Calculations on RePtBe<sub>4</sub> [F-43m, no. 216] with r2SCAN yield a rigidity modulus of 100 GPa and a modulus of elasticity of 260 GPa.
Calculations on CsLiMg<sub>3</sub>Bi<sub>2</sub>Se [Aem2, no. 39] with r2SCAN+rVV10 yield a rigidity modulus of 10 GPa and a modulus of elasticity of 25 GPa.
Calculations on KCo<sub>2</sub>Ge<sub>2</sub> [I4/mmm, no. 139] with r2SCAN yield a rigidity modulus of 25 GPa and a modulus of elasticity of 50 GPa.
Calculations on ordered Hf<sub>0.4</sub>Zr<sub>0.2</sub>Ti<sub>0.4</sub>N [I4/mmm, no. 139] with r2SCAN yield a rigidity modulus of 171 GPa and a modulus of elasticity of 425 GPa.